DFT results

BaLaMg2 (space group P4/mmm) by DFT-PBEsol → Θ_D (elastic) 197.6 K
Al3Se2S2 (space group C2/m) by PET-OMat-S (machine-learned potential) → Θ_D (elastic) 402.1 K
NaFe2IO6 (space group R3) by DFT-PBEsol → Θ_D (elastic) 328.2 K
Ti2AuZn (space group I4/mmm) by DFT-PBEsol → Θ_D (elastic) 275.7 K
CsClF2 (space group Pnnm) by DFT-PBEsol → Θ_D (elastic) 111.0 K
InTlAl3Sb5 (space group Imm2) by DFT-PBEsol → Θ_D (elastic) 224.1 K
YInCO (space group R-3m) by DFT-PBEsol → Θ_D (elastic) 457.5 K
CaMg5Sb4 (space group P-3m1) by DFT-r2SCAN → Θ_D (elastic) 259.3 K